Simulation summary

Calculations on a freestanding nanowire (growth direction [001], diameter 0.75 nm) of titanium trialuminide (space group I4/mmm, tetragonal) (D0_22, 24-atom repeat unit (Al18Ti6)) with DFT-r2SCAN (remark: partly reconstructed from the ideal cut; magnetic here, unlike the bulk, perhaps spuriously) yield a mean change in bond length after relaxation, relative to the as-cut structure of 6.7 % and a maximum wire width measured from nucleus to nucleus of 7.2 Å.
With DFT-r2SCAN, we obtain for a Ga atom (bonded to 4 O; 2.12 Å from the defect) at an O vacancy (charge +2; the missing O was bonded to 1 In and 2 Ga; nearest metals Ga at 2.1 Å, Ga at 2.3 Å, In at 2.4 Å, Ga at 3.1 Å and Ga at 3.2 Å) in non-crystalline In-Ga oxide of metal composition In:Ga = 1:5 (remark: not checked against measurements; a learned potential made the glass; includes a lasting rearrangement of the glass; without the cell's charged background, about 0.2 eV higher per unit of positive charge; with the core hole its sign may differ) an initial-state Ga 1s core-level shift (CLS) from the mean Ga binding energy in the defect-free film of 0.27 eV and a Ga 1s binding energy shift without final-state effects, relative to the same atom in the absence of the defect of 0.39 eV.
With ωB97X-D3(BJ), we obtain for the gas-phase proton-transfer reaction Pt(CH3)2(CO)2 + HCOOH → Pt(HCOO)(CH3)(CO)2 + CH4 a length of the newly formed Pt–O bond in the first product of 2.02 Å, a MBO(Pt–O) for the new bond in the first product of 0.57, a Hirshfeld charge of Pt in the first product of 0.35 e, a newly formed H–C bond distance in product 2 of 1.10 Å and a Mayer bond order of the new H-C bond in the second product of 1.00.
With optB88-vdW//rev-vdW-DF2, we obtain for the reaction SiH3N(CH3)2* → N(CH3)2* + SiH3* on Si-terminated IrSi(011) (axes b < a < c) precovered with 3.8 N(CH3)2 per nm² (in-plane cell area 1.57 nm²) (remark: the same calculation in rev-vdW-DF2 missed its lab check on clean surfaces' barriers; the layer rearranges into a higher form than its reference, and a lower one may exist; only an estimate, as no saddle converged; the clean surface's value is doubtful) a change in transition-state energy from the clean surface, with both energies relative to the gas of 0.95 eV.
With HSE06 ΔSCF on r²SCAN+rVV10 geometries, we obtain for a C atom (bonded to 2 H, N and C; one of 2 alike) of intact adsorbed HNEt2 on a-HfO2 functionalized with OH at 6.7 groups/nm² (adsorbed at an areal density of 0.84/nm²) (remark: its lab check passed, but had no case like this; one small patch, and a learned potential made the glass) a C 1s core-level binding energy (CLBE, from the surface's pre-adsorption vacuum level, aligned to one measured peak) of 290.43 eV.
With ωB97M-V/SMD//B3LYP-D4, we obtain for the aqueous cleavage of the Si-O bond of Si(OH)3-OAs(OH)2 (a cluster model of arsenic-doped oxide) by water (helped by NH3) (3 additional explicit water molecules, 1 M etchant, associative mechanism) (remark: this method missed its lab check) an overall free-energy barrier ΔG‡ (25 °C, largest climb from the reactants or any earlier minimum) of 63.0 kJ/mol, a log10 of the reaction rate per bond in 1/s from the Eyring equation at 25 °C with 1 M etchant of 1.8 and a base-10 logarithm of the second-order rate constant per bond in L/(mol·s) from the Eyring equation at 25 °C and infinite dilution of 1.8.
Calculations on one impact of a neutral 50 eV Ar atom on clean α-quartz SiO2(0001) closed with siloxane bridges (incident along the normal, aimed at a point 0.1 Å from the highest Si atom, on a line that passes 1.57 Å from O at the top and 1.51 Å from O 0.1 Å below the top, slab at 0 K) with RPBE on r²SCAN geometries (remark: not checked against measurements; one trajectory, not a mean) yield a ΔE from the pre-impact slab and free projectile to the relaxed slab and everything that left it, at rest of 3.99 eV.
Calculations on the recoil ejection of Cl from the surface of initially bare Mo(100), then modified (added Cl: 10.1 per nm²) (kick along the outward normal to the Cl atom, which has 2 Cl-Mo bonds to the surface and is outermost, 0.79 nm² cell at 0 K, one trajectory after a recoil of 3.985 eV) with r²SCAN molecular dynamics yield a potential energy change ΔV at 13.12 fs along the trajectory of 0.83 eV, a potential energy change ΔV at 24.69 fs along the trajectory of 1.63 eV, a potential energy change ΔV at 41.26 fs along the trajectory of 2.36 eV, a potential energy change ΔV at 57.94 fs along the trajectory of 2.75 eV and a potential energy change ΔV at 81.78 fs along the trajectory of 2.86 eV.
With r²SCAN on HSE06 geometries, we obtain for a fluorine–germanium defect pair (F_O–Ge_Al) in corundum (aluminum oxide) (charge +1, spin 1/2, about C1 symmetry, nucleus: O with 1 Ge at 1.88 Å and 3 Al at 1.89 to 2.05 Å, 1.88 Å from the atom with the most spin) (remark: this charge is never the stable one; the sign means little, as η is near 1) a ¹⁷O nuclear quadrupole coupling e²Qq/h of 2.93 MHz.
With LAK on r²SCAN geometries, we obtain for a Zn atom (bonded to 4 O; 3.96 Å from the defect) at an O vacancy with one H 2.5 Å away (charge -1; as H on metal; the missing O was bonded to 1 Ga and 3 Zn; the metals nearest to the vacant site are Ga at 1.6 Å, Zn at 1.6 Å, Zn at 1.7 Å, Zn at 2.5 Å and Ga at 3.2 Å) in non-crystalline Ga-Zn oxide of metal composition Ga:Zn = 1:5 (remark: such values missed their lab check; a learned potential made the glass; metals trap two of the electrons, and in HSE06 such forms are almost never as stable as charge +1) a C_Q(⁶⁷Zn) of -13.4 MHz.
With r²SCAN+rVV10, we obtain for a shorted capacitor of tetragonal (P4mm) KNbO3 (001) between Fe(001) electrodes (17 cation planes thick, ending in KO, bcc Fe strained to fit the film, abrupt single-domain model, at the interface that the polarization points away from) (remark: not checked against measurements) a density of atomic contacts across the interface between film-side O and electrode-side Fe of 6.3 per nm², a shortest contact distance between film O and electrode Fe atoms of 1.85 Å, an avg. contact length, film O to electrode Fe of 1.85 Å, a density of atomic contacts across the interface between film-side K and electrode-side Fe of 31.7 per nm², a shortest contact distance between film K and electrode Fe atoms of 2.67 Å and an avg. contact length, film K to electrode Fe of 3.37 Å.
Calculations on the (101) surface plane of vanadium trialuminide (space group I4/mmm, tetragonal) (D022 structure, 17.0 Å slab, with a stepped cut in a cell of 4.89 × 7.21 Å at 74°) with DFT-r2SCAN (remark: r2SCAN probably overstates the clean faces' magnetism) yield a work function of 4.2 eV.
With optB88-vdW//rev-vdW-DF2, we obtain for Mo(C6H6)2(NH3)* dissociation to Mo(C6H6)(NH3)* + C6H6* on β-Mo2N(001) (Mo/N termination) (remark: the same calculation in rev-vdW-DF2 missed its lab check; an adsorbate's ring lies on the surface, and has nearly left its metal) an E_a from the adsorbed reactant of 0.64 eV.
With DFT-HSE06, we obtain for Zn on Ga's site next to Zr on Ga's site in beta-Ga2O3 (space group C2/m) (charge +1, spin 1/2, on the Ga site with 4 O at a mean 1.84 Å and the Ga site with 6 O at a mean 2.00 Å, about C1 symmetry, nucleus: O with 3 Ga at 1.87 to 2.03 Å, 2.38 Å from the atom with the most spin) a ¹⁷O principal hyperfine coupling constant (smallest in magnitude) of -12.8 MHz, an intermediate-magnitude principal value of the ¹⁷O hyperfine tensor of -12.9 MHz, a principal component of A(¹⁷O) with the largest absolute value of -141 MHz and a core correction A_1c to the ¹⁷O Fermi-contact hyperfine coupling of 36.6 MHz.
With BEEF-vdW on rescaled rev-vdW-DF2 geometries, we obtain for O diffusion into the Si-terminated C49-TiSi2(021) surface (axes a < c < b, the most weakly bound atom of an adsorbed layer of 4.9 O atoms/nm² (4 per cell), with the others left on the surface, from its most stable site up to 2.37 Å deep to that 2.37 to 4.73 Å deep) (remark: not checked against measurements; the real surface would probably be partly covered by its own adatoms) an overall activation energy (no ZPE) of 1.83 eV.
With BEEF-vdW on rev-vdW-DF2 geometries, we obtain for an ordered monolayer of the thiol C2H6S (R-SH → RS* + H*, R = ethyl, H* on a surface anion) on adsorbate-free GaN(10-10) (4.06 molecules per square nanometre, with 2 in the computational cell) (remark: not checked against measurements) a reaction energy per molecule relative to the uncoated surface and gas-phase molecules (negative = favorable) of -2.53 eV.